Simulation summary

gaseous TiCl
functional: PBE0-D3(BJ)
relative energy of the broken-symmetry doublet (quartet = 0): 53.8 kJ mol⁻¹

gaseous MoOF
functional: r²SCAN-D4//PBE0-D3(BJ)
energy of the broken-symmetry doublet relative to the quartet: 46.4 kJ/mol

gaseous RhF4
functional: r²SCAN-D4//PBE0-D3(BJ)
energy of the broken-symmetry doublet relative to the quartet: 56.2 kJ/mol

gaseous RhF2
functional: PBE0-D3(BJ)
relative energy of the broken-symmetry doublet (quartet = 0): 38.5 kJ mol⁻¹